First-principles data

Ag2ScInS4 in I-4, +3.6% shear strain between [001] and [100] | r2SCAN | mean distance to the nearest neighbour 2.480 Å | shortest distance from In to its first shell of neighbours 2.469 Å | longest distance from In to its first shell of neighbours 2.477 Å
CsLiSnBr4Cl2 in C2 | HSE06 | density 3.275 g/cm³ | mean distance to the nearest neighbour 2.649 Å | lattice constant a 6.822 Å | lattice constant b 12.00 Å | lattice constant c 8.048 Å | β of the conventional cell 92.37 °
cadmium diarsenide in No. 98, -1.6% axial strain in the [001] direction | HSE06 | computed smallest direct gap 1.567 eV | energy relative to the unstrained cell 1.341 meV/atom | uniaxial stress, positive in tension -1.071 GPa
Mg$_{5}$ZnO$_{6}$ in No. 164, (0001) plane strained biaxially by +2.25% | rigid-ion Morse (force field) | volume 10 Å³ per atom